Simulation summary

compound, space group, system, method, remark, result, lab value
ordered W0.5Mo0.5S0.5Se1.5, No. 25, "antimony substitutional on sulfur, substituted fraction x = 1/8", r²SCAN+D3(BJ), -, length of lattice vector a 3.286 Å; b-axis length 12.86 Å; c-axis lattice parameter 5.683 Å; average distance from the impurity site to the 3 nearest atoms 2.737 Å; relative change in mean atomic volume 0.668 %, -
La2SiBr2, No. 164, "hafnium substitutional on lanthanum, substituted fraction x = 1/18", r²SCAN+D3(BJ), -, length of lattice vector a 4.355 Å; c-axis lattice parameter 9.911 Å; average distance from the impurity site to the 6 nearest atoms 2.793 Å; relative change in mean atomic volume -2.297 %, -
CrRu5Al4 intermetallic, No. 123, -, r2SCAN, -, length of lattice vector a 2.969 Å; c-axis lattice parameter 14.98 Å; ρ_calc 8.367 g/cm^3; mean NN distance 2.565 Å; minimum atomic pair distance r_min 2.554 Å, -
L12 AuCu3, -, -, r2SCAN, -, length of lattice vector a 3.734 Å, "a = 3.749 Å (Cu3Au I, single crystal, 298 K, X-ray diffraction)"
RuIr intermetallic, No. 187, "nickel substitutional on iridium (next to 12 Ir), 6.25% Ni doping", r2SCAN, -, length of lattice vector a 2.716 Å; c-axis lattice parameter 17.24 Å; average distance from the impurity site to the 12 nearest atoms 2.709 Å; relative change in mean atomic volume -0.686 %, -
Rh7Co intermetallic, No. 225, "silver substitutional on rhodium (next to 12 Rh), substituted fraction x = 1/28", r2SCAN, not the ground state, length of lattice vector a 7.582 Å; average distance from the impurity site to the 12 nearest atoms 2.727 Å; relative change in mean atomic volume 0.851 %, -
yttrium silver sulfide (YAgS2), No. 12, -, r2SCAN, -, length of lattice vector a 14.92 Å; b-axis length 4.029 Å; c-axis lattice parameter 6.972 Å, -
cesium scandium molybdate, No. 164, "tungsten substitutional on molybdenum, substituted fraction x = 1/6", r2SCAN, -, length of lattice vector a 5.840 Å; c-axis lattice parameter 8.081 Å; average distance from the impurity site to the 4 nearest atoms 1.776 Å; relative change in mean atomic volume 0.138 %, -